Computed values

B at the Σ9 (221)[11̄0] symmetric tilt boundary in face-centred cubic Rh, areal solute density 1.15 atoms/nm² | GGA-PBEsol (remark: the same calculation in r2SCAN missed its lab check) | segregation energy at the most favorable segregation site, referenced to the lowest-energy bulk Rh site (negative means segregation is favorable) -1.26 eV